tetragonal SrHfO3 [I4/mcm], -1.6% biaxial strain in the (001) plane by PET-MAD-S 1.6+D3(BJ) (machine-learned potential) => volume 13.2 Å³ per atom